DFT results

crystal, symmetry, case, functional, calculated band gap by DD-RSH-CAM [eV]
Hg4Se3S5O28, P1, -, DD-RSH-CAM, 6.34
PbSnP2S6, P21, -, DD-RSH-CAM, 2.53
PbZnF₆, R3̄, against: GaN, DD-RSH-CAM, 7.45
KAs₄O₆F, C2/m, -, DD-RSH-CAM, 5.78
TlAsO₃, R3̄, -, DD-RSH-CAM, 4.07
Be₇Te₅Se₂, C2, -, DD-RSH-CAM, 3.05
NaAs₄O₆I, P6/mmm, -, DD-RSH-CAM, 4.52
Bi₂Hg₅Si₄F₃₆, P3̄, -, DD-RSH-CAM, 7.88